1. rhombohedral LuTa₆Cl₁₈ in R3̄: r2SCAN+rVV10 cohesive energy including spin-orbit coupling 4.76 eV per atom